DFT results

Task: estimate the DFT (r2SCAN) result for an O atom (bonded to 1 In, 1 Ga and 2 Zn at 1.91 to 2.25 Å) in amorphous-phase InGaZnO4 (defect-free quenched configuration #4) (remark: such values missed their lab check; a learned potential made the glass).
Answer: ¹⁷O C_Q 3.36 MHz and electric-field-gradient (EFG) asymmetry η 0.67